First-principles data

| crystal | space group | theory | theoretical min. direct gap [eV] |
|---|---|---|---|
| Ge2Si | P3m1 | HSE06@PBE | 1.367 |